{"compound": "beta-Si3N4", "space_group": "P63/m", "system": "Al on Si's site next to interstitial H, net spin 0 μB at charge 0 and 1 μB at charge -1, in a metastable form at charge 0", "method": "r2SCAN meta-GGA", "remark": "one charge is never the lowest (negative U); this method missed its lab check", "(0/-) defect level above the top of the valence band [eV]": 3.77, "(0/-) defect level below the bottom of the conduction band [eV]": 1.22}
{"compound": "perovskite BaZrO₃:Ga,F (1 Ga_Zr + 1 F_O per 8 f.u.)", "system": "most favorable arrangement found, cell and ions relaxed, space group P4, referred to pseudo-cubic axes a ≤ b ≤ c", "method": "PBEsol on r2SCAN+rVV10 geometries", "remark": "not checked against measurements", "average BEC of Ga along a [e]": 4.05, "avg. Ga Born effective charge (BEC, bb component) [e]": 4.05, "site-averaged BEC of Ga along c [e]": 3.29, "average BEC of O along a [e]": -2.90, "avg. O Born effective charge (BEC, bb component) [e]": -2.90, "site-averaged BEC of O along c [e]": -2.79}